Simulation summary

N dangling bond (backed by two Si) near the interface of nitrided SiO2 on Si0.75Ge0.25(110) strained to Si, 0.3 Å into the amorphous SiO2 from interface 2, total charge +1, reaction: N-H + H in a bond of the channel → bare N + H2 by HISS + transition-state theory with a kT/h prefactor (remark: one path at one site in one model; a route with other bond changes is lower; not checked against measurements) => log10 of the zero-point-corrected forward rate per second (at 125 °C) -20.1, log10 of the zero-point-corrected forward rate per second (at 400 °C) -6.4
Si3≡C• dangling bond near the SiO₂/4H-SiC polar-face interfaces, model 2, 0.8 Å into the 4H-SiC from interface 2, the C face, (000-1), of 4H-SiC against SiO2, total charge 0, reaction: C• + H2 → C-H + H by HSE06 + transition-state theory with a kT/h prefactor (remark: one path at one site in one model; this method missed its lab check) => log10 of the zero-point-corrected forward rate per second (at 125 °C) 9.0, log10 of the zero-point-corrected forward rate per second (at 400 °C) 10.8, log10 of the zero-point-corrected reverse rate per second (at 125 °C) 8.3, log10 of the zero-point-corrected reverse rate per second (at 400 °C) 10.4
three-coordinated Si dangling-bond site (all three neighbours O) near the interface of SiO₂ on a Si(001) substrate, interface model 3, 3.6 Å into the amorphous SiO2 from interface 2, total charge +1, reaction: Si-H + H on an anion → bare Si + H2 by HSE06 + transition-state theory with a kT/h prefactor (remark: one path at one site in one model; this method missed its lab check) => log10 of the zero-point-corrected forward rate per second (at 125 °C) 5.3, log10 of the zero-point-corrected forward rate per second (at 400 °C) 8.6, log10 of the zero-point-corrected reverse rate per second (at 125 °C) 8.6, log10 of the zero-point-corrected reverse rate per second (at 400 °C) 10.6